{"compound": "2×2 Ga adatom structure of clean GaN(0001)", "system": "reaction NH2N(CH3)2(g) → NH2* + N(CH3)2* (dissociative adsorption; NH2 goes to the Ga rest atom and N(CH3)2 to the Ga adatom) at an adatom and the nearest rest atom (bare Ga and bare Ga), 1.05 nm² simulation cell", "method": "r²SCAN+rVV10", "TS bond distance N-Ga, shorter of the two bonds formed in the reaction [angstrom]": 2.03, "distance between N and Ga at the transition state, the longer of two bonds the reaction forms [angstrom]": 2.08, "R(N-N) in the transition-state geometry, bond broken [angstrom]": 1.83, "lower limit of the transition-state imaginary frequency [cm-1]": 858}
{"compound": "reaction Hf(CH3NCH2)(N(CH3)2)2(Cp)* → Hf(N(CH3)2)2(Cp)* + CH3NCH2* on Hf/N-terminated HfN(100)", "method": "rev-vdW-DF2", "remark": "this method puts whole depositions too far uphill", "reaction energy at infinite separation of the adsorbed species [eV]": 0.05}
{"compound": "hydroxylated α-Al₂O₃ (0001) facet with bridge-bonded OH at a surface concentration of 15.3/nm²", "system": "N atom (in a molecule with no bond to the surface; bonded to 2 C and Si; accepting an H bond from O; one of 3 alike) of intact adsorbed SiH(NMe2)3, at a coverage of 0.73/nm²", "method": "PBEsol ΔSCF on r²SCAN+rVV10 geometries", "remark": "not checked against measurements", "N 1s core-level shift relative to N bonded to 2 C and Si in gas-phase SiH(NMe2)3 [eV]": -0.99}
{"compound": "amorphous InGaZnO_x (In/Ga/Zn molar ratio 2/1/3)", "system": "In atom (neighbours O at 2.08, 2.08, 2.15, 2.23 and 2.25 Å; nearest metal Ga at 2.91 Å; 2.35 Å from the defect) at an O vacancy (charge +2; the missing O was bonded to 2 In and 1 Zn; nearest metals In at 2.3 Å, In at 2.5 Å, Zn at 2.8 Å, Ga at 2.9 Å and Ga at 3.0 Å)", "method": "LAK on r²SCAN geometries", "remark": "such values missed their lab check, which had only other elements; a learned potential made the glass", "¹¹⁵In NMR quadrupolar coupling parameter C_Q [MHz]": -234, "quadrupolar asymmetry": 0.30}
{"compound": "clean (110)-oriented NiAl surface", "system": "C atom (in a molecule with no bond to the surface; bonded to 3 H and Pt; one of 3 alike) of intact adsorbed Pt(MeCp)Me3, at a coverage of 1.08/nm²", "method": "r²SCAN ΔSCF on r²SCAN+rVV10 geometries", "remark": "its lab check passed, but had no case like this; the hole is probably overscreened in this small cell; a charge-transfer final state, so the main line may lie higher", "C 1s binding energy (referenced to the Fermi level, calibrated to one measured line) [eV]": 284.06}
{"compound": "an O vacancy near the interface of HfO2/SiO2 on Si(001) (model 2)", "system": "3.7 Å into the amorphous HfO2 from interface 3, the second interface of SiO2 with HfO2, at a site bonded to 3 Hf", "method": "HISS", "remark": "one site in one model; a lower structure may be missing; the same calculation in HSE06 missed its lab check", "U_eff (q = +1) [eV]": -0.02}
{"compound": "amorphous SiO₂ surface model (OH coverage = 4.1 nm⁻²)", "system": "band of the twist of CH2 bonded to C and Si (mixed with the rock of CH3 bonded to C; the higher in wavenumber of 2 such; one mode per cell) at the reacting site after the step O-H* + O-Si(nPr)Cl2* → (O)2Si(nPr)Cl* + HCl (earlier: Si(nPr)Cl3 binds at O-H and loses Cl as HCl), slab model with a cell area of 1.5 nm²", "method": "rev-vdW-DF2", "remark": "such values missed their lab check in r2SCAN+rVV10; one small patch, and a learned potential made the glass; the product may have lower forms", "band position (harmonic approximation) [cm-1]": 1202}
{"compound": "amorphous In-Zn mixed oxide with a molar In-to-Zn ratio of 1:1", "system": "In atom (bonded to 5 O at 2.04 to 2.32 Å), defect-free, melt-quenched sample 5", "method": "DFT (r2SCAN)", "remark": "such values missed their lab check, which had only other elements; a learned potential made the glass", "¹¹⁵In NMR quadrupolar coupling parameter C_Q [MHz]": -271, "quadrupolar asymmetry": 0.75}
{"compound": "4H-CSi", "space_group": "P6₃mc", "system": "Al interstitial, 4H, q = +1, n_def = 1×10²⁰ cm⁻³, T = 300 K, RTA without phonon-carrier scattering", "method": "r²SCAN + T-matrix and Boltzmann transport", "remark": "this method missed its lab check on dopants that give free carriers; the defect's scattering is probably a little low", "frequency below which phonons contribute 50% of κ_L [THz]": 2.6, "phonon mean free path ℓ at which the normalised accumulated κ is 50% [nm]": 1600}
{"compound": "dissociation of adsorbed SiCl₂F into adsorbed SiClF and Cl on Mo/Si-terminated tetragonal MoSi₂(110)", "method": "optB88-vdW//rev-vdW-DF2", "remark": "not checked against measurements", "reaction energy at infinite separation of the adsorbed species [eV]": -0.11}
{"compound": "cubic AlIr", "space_group": "Pm3̄m", "system": "vacancy-assisted Ag migration, on the Ir sublattice, in a pair with one Ir vacancy", "method": "optB86b-vdW on r²SCAN geometries", "remark": "not checked against measurements; an upper bound; activation energies built on it missed their lab check", "E_m (3D) [eV]": 4.32, "peak energy of the highest impurity–vacancy exchange step, measured from the most strongly bound impurity–vacancy pair [eV]": 2.58}
{"compound": "h-BN", "space_group": "P63/mmc", "system": "B on N's site next to N on B's site, at the measured lattice, charge +1, spin 1/2, about Cs symmetry, nucleus: N with 3 B at 1.44 to 1.50 Å, 2.65 Å from the atom with the most spin", "method": "r²SCAN on HSE06 geometries", "remark": "in a test radical the isotropic part was over 25% off the all-electron value", "¹⁴N isotropic hyperfine coupling constant [MHz]": 3.41, "nitrogen-14 anisotropic hyperfine parameter (A∥ − a)/2 [MHz]": 2.79}
{"compound": "step with initial state cyclo[C(C)CHCHCHCH]* and final state CHCHCHCHCC* on Rh (100)", "method": "optB88-vdW//rev-vdW-DF2", "remark": "not checked against measurements", "reaction energy at infinite separation of the adsorbed species [eV]": 0.10}
{"compound": "bare AlN(10-10)", "system": "N atom (in C2H6N; bonded to 2 C, and to Al of the surface) of reacted W(NtBu)2(NMe2)2 (split into C10H24N3W (on Al and N) and C2H6N (on Al)), coverage 0.59 per nm²", "method": "HSE06 ΔSCF on r²SCAN+rVV10 geometries", "remark": "not checked against measurements; other products may be lower", "core-level N 1s binding-energy shift relative to N bonded to 2 C and W in gaseous W(NtBu)2(NMe2)2 [eV]": -0.99}
{"compound": "O₃ adsorbed on the (0001) surface of ruthenium precovered with 1.3 hfac per nm²", "system": "1.59 nm² cell, hfac: hexafluoroacetylacetonate", "method": "rev-vdW-DF2", "remark": "an adsorbed state may be short-lived; only a state on top of the layer, and a chemisorbed one may have been missed; it may split as it lands", "longest oxygen-oxygen bond length in the adsorbate [angstrom]": 1.29}
{"compound": "Ir", "space_group": "Fm-3m", "system": "cleavage through a sheet of Ti on Ir sites in the (111) plane, 3.91 Ti per nm² or 1 per 4 primitive cells of the plane, neutral cell, cut between atomic planes 2.22 Å apart", "method": "r²SCAN+rVV10 on r²SCAN geometries", "remark": "not checked against measurements", "relaxed W_sep (total for the two surfaces) [J m⁻²]": 6.13}